First-principles data

Compound; Case; Functional; Remark; Result
the reaction CH3C(CH)N* → CH2C(CH)N* + H* on Si-terminated hexagonal MoSi2(10-11); -; harmonic transition-state theory on rev-vdW-DF2; this method missed its lab check on barriers; "log10 of the rate constant of the forward reaction in s⁻¹ at 200 °C 3.7; log10 of the rate constant of the forward reaction in s⁻¹ at 300 °C 5.3; log10 of the rate constant of the forward reaction in s⁻¹ at 400 °C 6.4; common logarithm of the rate constant of the back reaction in s⁻¹ per site, at 300 °C and unit coverages 6.5"
reaction Mo(N(CH3)2)* + H* → Mo* + HN(CH3)2* on Mo(321); -; harmonic transition-state theory on r²SCAN+rVV10//rev-vdW-DF2; "the same calculation in rev-vdW-DF2 missed its lab check on barriers; the saddle is only one stage's, and another may be higher; the barrier may be too low, as DFT didn't follow the whole path; DFT didn't follow the whole path"; "log10 of the forward rate coefficient in s⁻¹ per surface site at 200 °C, for unit coverages of the reactants -5.9; log10 of the forward rate coefficient in s⁻¹ per surface site at 300 °C, for unit coverages of the reactants -2.6; log10 of the forward rate coefficient in s⁻¹ per surface site at 400 °C, for unit coverages of the reactants -0.3; common logarithm of the rate constant of the back reaction in s⁻¹ per site, at 300 °C and unit coverages 7.0"
reaction Ru(EtCp)2* → Ru(EtCp)* + (EtCp)* on Ru/Si-terminated CsCl-type RuSi(110); -; harmonic transition-state theory on optB88-vdW//rev-vdW-DF2; "the same calculation in rev-vdW-DF2 missed its lab check on barriers; the saddle is mainly another motion than the bond's breaking"; "log10 of the rate constant of the forward reaction in s⁻¹ at 200 °C -7.6; log10 of the rate constant of the forward reaction in s⁻¹ at 300 °C -4.0; log10 of the rate constant of the forward reaction in s⁻¹ at 400 °C -1.4; common logarithm of the rate constant of the back reaction in s⁻¹ per site, at 300 °C and unit coverages -10.1; log10 of the reaction probability per gas-surface collision at 300 °C -12.8"
reaction Ru(acac)3* → Ru(CH3C(O)CHC(CH2)O)(acac)2* + H* on Ru(0001) precovered with 7.5 H per nm²; 1.59 nm² cell, acac: acetylacetonate; harmonic transition-state theory on r²SCAN+rVV10//rev-vdW-DF2; "the same calculation in rev-vdW-DF2 missed its lab check on clean surfaces' barriers; may be too fast, as any rise to the separated fragments isn't counted"; "log10 of the rate constant of the forward reaction in s⁻¹ at 200 °C 13.0; log10 of the rate constant of the forward reaction in s⁻¹ at 300 °C 13.1; log10 of the rate constant of the forward reaction in s⁻¹ at 400 °C 13.1"
formation of CHCHCHC* and an adsorbed hydrogen atom from CH2CHCHC* on silicon-terminated C49-type TiSi2(021) (Miller indices for a < c < b); -; harmonic transition-state theory on r²SCAN+rVV10//rev-vdW-DF2; the same calculation in rev-vdW-DF2 missed its lab check on barriers; "log10 of the rate constant of the forward reaction in s⁻¹ at 200 °C 3.9; log10 of the rate constant of the forward reaction in s⁻¹ at 300 °C 5.5; log10 of the rate constant of the forward reaction in s⁻¹ at 400 °C 6.7; common logarithm of the rate constant of the back reaction in s⁻¹ per site, at 300 °C and unit coverages 5.6"
splitting of chemisorbed Al(CH3)2Cl into adsorbed Al(CH3)2 and a chlorine adatom on Al-terminated Al3Ta(110); -; harmonic transition-state theory on optB88-vdW//rev-vdW-DF2; "the same calculation in rev-vdW-DF2 missed its lab check on barriers; the saddle is mainly another motion than the bond's breaking"; "log10 of the rate constant of the forward reaction in s⁻¹ at 200 °C 6.8; log10 of the rate constant of the forward reaction in s⁻¹ at 300 °C 7.9; log10 of the rate constant of the forward reaction in s⁻¹ at 400 °C 8.7; common logarithm of the rate constant of the back reaction in s⁻¹ per site, at 300 °C and unit coverages 10.6; log10 of the reaction probability per gas-surface collision at 300 °C 0.0"
the reaction Rh(CH3CH(CH2)CH3)Cl2* → RhCl2* + CH3CH(CH2)CH3* on Al/Rh-terminated RhAl(110); -; harmonic transition-state theory on rev-vdW-DF2; this method missed its lab check on barriers; "log10 of the rate constant of the forward reaction in s⁻¹ at 200 °C 5.0; log10 of the rate constant of the forward reaction in s⁻¹ at 300 °C 6.4; log10 of the rate constant of the forward reaction in s⁻¹ at 400 °C 7.3; common logarithm of the rate constant of the back reaction in s⁻¹ per site, at 300 °C and unit coverages 4.3"
reaction O2* → 2 O* on Ir(111) precovered with 1.9 (MeCp) per nm²; supercell area of 1.61 nm²; harmonic transition-state theory on optB88-vdW//rev-vdW-DF2; the same calculation in rev-vdW-DF2 missed its lab check on clean surfaces' barriers; "log10 of the rate constant of the forward reaction in s⁻¹ at 200 °C 12.5; log10 of the rate constant of the forward reaction in s⁻¹ at 300 °C 12.6; log10 of the rate constant of the forward reaction in s⁻¹ at 400 °C 12.7; common logarithm of the rate constant of the back reaction in s⁻¹ per site, at 300 °C and unit coverages -6.9"
surface reaction TaBr5* + Si* → TaBr4* + SiBr* on the Si-terminated TaSi2(10-12) surface; -; harmonic transition-state theory on r²SCAN+rVV10//rev-vdW-DF2; "the same calculation in rev-vdW-DF2 missed its lab check on barriers; the barrier may be far too high, as the path may not begin at the reactant's lowest pose"; "log10 of the forward rate coefficient in s⁻¹ per surface site at 200 °C, for unit coverages of the reactants -0.7; log10 of the forward rate coefficient in s⁻¹ per surface site at 300 °C, for unit coverages of the reactants 1.7; log10 of the forward rate coefficient in s⁻¹ per surface site at 400 °C, for unit coverages of the reactants 3.3; common logarithm of the rate constant of the back reaction in s⁻¹ per site, at 300 °C and unit coverages -6.0"
dissociation step *COH → *OH + *C on the (110) facet of CoAl terminated by both Al and Co; -; harmonic transition-state theory on optB88-vdW//rev-vdW-DF2; the same calculation in rev-vdW-DF2 missed its lab check on barriers; "log10 of the rate constant of the forward reaction in s⁻¹ at 200 °C 3.7; log10 of the rate constant of the forward reaction in s⁻¹ at 300 °C 5.3; log10 of the rate constant of the forward reaction in s⁻¹ at 400 °C 6.4; common logarithm of the rate constant of the back reaction in s⁻¹ per site, at 300 °C and unit coverages 3.0"
reaction cyclo[CH2CH2CH2CHCH]* → cyclo[CH2CH2CHCHCH]* + H* on Al-terminated γ-TiAl(110); -; harmonic transition-state theory on r²SCAN+rVV10//rev-vdW-DF2; "the same calculation in rev-vdW-DF2 missed its lab check on barriers; the slab's lower magnetic state isn't used"; "log10 of the rate constant of the forward reaction in s⁻¹ at 200 °C 0.7; log10 of the rate constant of the forward reaction in s⁻¹ at 300 °C 2.7; log10 of the rate constant of the forward reaction in s⁻¹ at 400 °C 4.1; common logarithm of the rate constant of the back reaction in s⁻¹ per site, at 300 °C and unit coverages 2.2; log10 of the reaction probability per gas-surface collision at 300 °C -8.9"
elementary step cyclo[CH2CH2CHCHCH]* → c-C5H6* + H* on CoSi(100) (Co/Si termination); -; harmonic transition-state theory on r²SCAN+rVV10//rev-vdW-DF2; "the same calculation in rev-vdW-DF2 missed its lab check on barriers; the slab's lower magnetic state isn't used"; "log10 of the rate constant of the forward reaction in s⁻¹ at 200 °C 4.2; log10 of the rate constant of the forward reaction in s⁻¹ at 300 °C 5.6; log10 of the rate constant of the forward reaction in s⁻¹ at 400 °C 6.7; common logarithm of the rate constant of the back reaction in s⁻¹ per site, at 300 °C and unit coverages 8.6"
H abstraction from SiH2N(C(CH3)(NCH3))(CH3)* by the Si-terminated RhSi(011) surface (MnP-type, b < a < c) to give SiHN(C(CH3)(NCH3))(CH3)* and H*; -; harmonic transition-state theory on optB88-vdW//rev-vdW-DF2; the same calculation in rev-vdW-DF2 missed its lab check on barriers; "log10 of the rate constant of the forward reaction in s⁻¹ at 200 °C 11.3; log10 of the rate constant of the forward reaction in s⁻¹ at 300 °C 11.7; log10 of the rate constant of the forward reaction in s⁻¹ at 400 °C 11.9; common logarithm of the rate constant of the back reaction in s⁻¹ per site, at 300 °C and unit coverages 9.7"
the reaction N2* → 2 N* on Rh(111) precovered with 7.9 NH per nm²; 1.01 nm² cell; harmonic transition-state theory on RPBE//rev-vdW-DF2; "the layer rearranges into a higher form than its reference, and a lower one may exist; the reactant is unbound in this method, so this means little"; "log10 of the rate constant of the forward reaction in s⁻¹ at 200 °C -28.5; log10 of the rate constant of the forward reaction in s⁻¹ at 300 °C -21.4; log10 of the rate constant of the forward reaction in s⁻¹ at 400 °C -16.5"
*SiCl2CH2CHCH2 → *CH2CHCH2 + *SiCl2 on the Si-terminated (111) facet of NiSi2; -; harmonic transition-state theory on RPBE//rev-vdW-DF2; -; "log10 of the rate constant of the forward reaction in s⁻¹ at 200 °C 0.9; log10 of the rate constant of the forward reaction in s⁻¹ at 300 °C 3.2; log10 of the rate constant of the forward reaction in s⁻¹ at 400 °C 4.8; common logarithm of the rate constant of the back reaction in s⁻¹ per site, at 300 °C and unit coverages 6.3"
splitting of chemisorbed SiClCH3 into adsorbed SiCH3 and a chlorine adatom on Si-terminated CoSi2(111); -; harmonic transition-state theory on r²SCAN+rVV10//rev-vdW-DF2; the same calculation in rev-vdW-DF2 missed its lab check on barriers; "log10 of the rate constant of the forward reaction in s⁻¹ at 200 °C 5.3; log10 of the rate constant of the forward reaction in s⁻¹ at 300 °C 6.6; log10 of the rate constant of the forward reaction in s⁻¹ at 400 °C 7.4; common logarithm of the rate constant of the back reaction in s⁻¹ per site, at 300 °C and unit coverages 4.4"